Simulation summary

| Compound | Space group | System | Method | Remark | Result | expt. |
|---|---|---|---|---|---|---|
| TiTa2Mo5 | I4/mmm | -0.8% uniaxial strain along [110] | r2SCAN | - | V/N 16.2 Å^3/atom | - |
| Cu2HgSiS2TeSe | P1 | -3% biaxial strain in the (001) plane | PET-OMAD-S (machine-learned potential) | - | V/N 21.0 Å^3/atom | - |
| Zn2Cd2MgO5 | I-4m2, tetragonal | - | PBEsol | - | stiffness matrix element C13 114.4 GPa; stiffness matrix element C33 147.0 GPa; stiffness matrix element C44 42.68 GPa; median of the energy distribution of optical transitions 4.003 eV; Voigt-Reuss-Hill Poisson ratio ν_VRH 0.392; vL (polycrystal) 5.331 km/s | - |
| C4F4S3 | P-1, triclinic | - | rVV10 | - | VRH shear modulus G 4.20 GPa; Young's modulus (Voigt–Reuss–Hill average) 11.28 GPa; Voigt-Reuss-Hill Poisson ratio ν_VRH 0.343 | - |
| PdCa2H4 | I4/mmm, tetragonal | - | rSCAN | doubtful: it includes the strain energy of another functional's geometry | ΔHf -0.64 eV atom⁻¹ | - |
| ZnMn3La2Si4 | P-4m2, tetragonal | spin-unpolarized | AM05 | doubtful: it includes the strain energy of another functional's geometry | energy difference ΔE with respect to the ferromagnetically initialised state 235.4 meV per Mn atom | - |
| Sr3HfTiMnO9 | P3m1 | on the lattice of Ba3HfTiMnO9 | DD-r2SCANH | - | magnetization M 0.20 μ_B/atom | - |
| antiperovskite Mn4N | - | - | LDA+SOC | - | density of electronic states g(E) within roughly 0.2 eV on either side of the Fermi level 1.714 states/eV per atom; largest single-site spin moment (m_max) 3.430 μB; largest magnitude of the atomic orbital moment μL 0.010 μB | ordered moment 3.8 μB (for Mn, 1a site) |